DFT (PBEsol) gives the (110) surface plane of cubic Li2AgIn [F-43m, No. 216] (6.9 Å thick layer) an electronic DOS in a window of about ±0.2 eV centered on the Fermi energy of 0.441 states/eV per atom. DFT (LDA) predicts that the (110) surface of B2 TiRu [Pm-3m] (6.5 Å film) has a vacuum work function of 4.85 eV. HSE06@PBE predicts that the (100) surface plane of orthorhombic zinc germanium nitride [Pna21, No. 33] (11.0 Å thick layer) has an E_vac − E_CBM of 4.31 eV. EAM (force field) predicts that the (001) surface plane of orthorhombic Co3Cu2 [Immm, No. 71] (6.1 Å thick layer) has a surface formation energy of 2.28 J m⁻². DFT (r2SCAN) gives a neutral As monovacancy (V_As) (4-fold site) in rhombohedral CsCd4As3 [R-3m, No. 166] (cell size N_atoms = 32) an avg. 1NN radial relaxation around the defect (+ outward, − inward) of -0.131 Å and a maximum displacement of a host atom from its unrelaxed position of 1.318 Å. DFT (PBE) gives a film with its surfaces parallel to the (0001) planes of Ag (silver) (~14 Å thick, outermost Ag replaced by Cu) an avg. NN distance rNN of 2.763 Å, a thickness between the outermost atoms of 11.31 Å and a nearest-neighbor distance between a substituted site and the rest of the film of 2.681 Å. r2SCAN+D3(BJ) gives an isolated sheet of monoclinic NbSnS4 [P2/m, No. 10] (N = 4 layers) a vacuum work function of 5.81 eV. rev-vdW-DF2 predicts that a neutral Si vacancy (9-fold site) in WRuSi [P31m] (27-atom cell, from the pure elements) (remark: doubtful: it includes the strain energy of another functional's geometry) has a defect formation enthalpy ΔHf of 2.66 eV.